{"formula": "Y3InN", "sg": "#221", "xc": "DFT (r2SCAN)", "minimum plasma frequency over polarization directions [eV]": 3.14, "second-highest principal plasma energy divided by the highest": 1, "integrated solar absorptance A_sol of an optically flat surface [%]": 52, "T_vis (daylight, 10 nm thick film) [%]": 24, "negative of the ratio of the real to the imaginary part of the permittivity at 633 nm": 0.00, "R at 633 nm [%]": 55}
{"formula": "LiY3Te4", "sg": "#139", "xc": "r2SCAN+rVV10", "minimum plasma frequency over polarization directions [eV]": 2.72, "second-highest principal plasma energy divided by the highest": 1, "integrated solar absorptance A_sol of an optically flat surface [%]": 62, "T_vis (daylight, 10 nm thick film) [%]": 80, "negative of the ratio of the real to the imaginary part of the permittivity at 633 nm": 0.00, "R at 633 nm [%]": 12}
{"formula": "Ba2IrGa", "sg": "#160", "xc": "DFT (r2SCAN)", "minimum plasma frequency over polarization directions [eV]": 1.88, "second-highest principal plasma energy divided by the highest": 1, "mean imaginary relative permittivity ε″ due to interband transitions in the 800–2500 nm range": 25.0}
{"formula": "ordered Zr0.8Ti0.2N", "sg": "#87", "xc": "DFT (r2SCAN)", "minimum plasma frequency over polarization directions [eV]": 7.31, "second-highest principal plasma energy divided by the highest": 0.91, "integrated solar absorptance A_sol of an optically flat surface [%]": 17, "T_vis (daylight, 10 nm thick film) [%]": 65, "negative of the ratio of the real to the imaginary part of the permittivity at 633 nm": 4.55, "R at 633 nm [%]": 89}